Within r²SCAN+rVV10, HfSnGe4Si2O16 (Cm) (remark: doubtful: it includes the strain energy of another functional's geometry) is found to have an energy relative to the composition-weighted average of SnGe$_{2}$SiO$_{8}$ and HfGe$_{2}$SiO$_{8}$ in their Pm forms of 3.864 meV atom⁻¹.